First-principles data

## TiS2 (P-3m1), +2.4% axial strain in the [1-100] direction
PBE+D3(BJ) results
lattice constant a: 3.416 Å
lattice parameter c: 5.500 Å
calculated density: 3.394 g/cc
mean NN distance: 2.410 Å
shortest bond length from S to its first coordination sphere: 2.410 Å
longest S–neighbour distance in the first coordination sphere: 2.430 Å
lab value: unstrained TiS2 (CdI2 type, P-3m1): a = 3.408, c = 5.701 Å; unstrained TiS2 (hexagonal, P-3m1): density = 3.22 g/cm³

## NiAs-type NiSe, (11-20) biaxial strain, ε = +1%
LDA results
lattice constant a: 3.637 Å
lattice parameter c: 5.091 Å
calculated density: 7.926 g/cc
mean NN distance: 2.437 Å
shortest bond length from Ni to its first coordination sphere: 2.437 Å
longest Ni–neighbour distance in the first coordination sphere: 2.546 Å
lab value: unstrained NiSe (hexagonal, P63/mmc): density = 7.2 g/cm³ (298 K); unstrained NiSe (β, NiAs type, P63/mmc): a = 3.66, c = 5.33 Å